crystal & symmetry & case & method & theoretical electronic band gap [eV] \\
\hline
PtPdSe4 & P21/c & 2 GPa & LDA (VWN) & 0.00 \\